Simulation summary

[G0W0 from HSE06] sodium iron trifluoride [No. 63], start: HSE06: band gap by G0W0 from HSE06 = 5.88 eV, least direct gap within one spin by G0W0 from HSE06 = 6.23 eV, splitting of the conduction edge between the spins by G0W0 from HSE06 = 0.00 eV, splitting of the valence edge between the spins by G0W0 from HSE06 = 0.00 eV
[the RPA on formation and cohesion (on r2SCAN's orbitals)] HfVSi [No. 129]: formation energy by the RPA = -0.70 eV per atom
[a fit to the RPA's screening (on r2SCAN's bands)] KScSiO4 [No. 159]: inverse range of the screening = 1.32 Å⁻¹
[r2SCAN+rVV10] Na2CaI4 [No. 65]: density = 3.84 g/cm³, energy above competing phases = 1 meV/atom, cohesive energy = 3.09 eV/atom
[r2SCAN+rVV10] CaZn(CO3)2 [No. 148]: calculated band gap = 4.80 eV
[r2SCAN+U] calcite-type iron borate [No. 167], element: Li: mean binding energy of Li in the voids = 2.47 eV, mean voltage on filling with Li = 2.47 V, swelling on filling with Li = 29.7 %, energy above rivals once filled with Li = -1 meV per atom
[HSE06] ferroelectric LiTaO3 [R3c]: net magnetic moment = 0.00 μB per atom
[r2SCAN] Fe6CoAl [No. 166]: volume = 11.8 Å³ per atom